crystal  system  theory  remark  result
a-HfO2 with an OH site density of 6.7 sites/nm²  reaction Hf(NMe2)4 → HfC8H24N4(H)* (in which the surface's O-H bond parts, with what it took from the surface in brackets; Hf(NMe2)4 = tetrakis(dimethylamido)hafnium) at a full inhibitor layer of imidazole (bound by imidazole + OH* → C3H3N2* + H2O; 3.3 per nm²), less one molecule per cell,, surface cell area 1.19 nm², p = 10 Pa  transition-state theory on HSE06-D3(BJ)//r2SCAN+rVV10  not checked against measurements; from a constrained structure, not a true saddle; one patch of a glass that a learned potential made; the product can fall back, so it assumes a further step that takes 1 s; with estimated vibrations  log10 of the net rate per site in s⁻¹, ignoring competing reactions (150 °C) 1.8; log10 of the net rate per site in s⁻¹, ignoring competing reactions (250 °C) -1.5; log10 of the net rate per site in s⁻¹, ignoring competing reactions (350 °C) -4.6
clean TiN(100) surface  reaction Mo(CO)6 → Mo(CO)5* + CO* at a full inhibitor layer of trimethoxy(propyl)silane (bound by Si(nPr)(OMe)3 → SiC5H13O2* + CH3O*; 1.7 per nm²), surface cell area 1.78 nm², p = 10 Pa  transition-state theory on r2SCAN+rVV10  not checked against measurements; an unconfirmed saddle; with estimated vibrations  log10 of the prefactor of the reaction from the adsorbed state in s⁻¹ (250 °C) 13.1; log10 of the rate constant of the reaction from the adsorbed state in s⁻¹ (250 °C) 5.1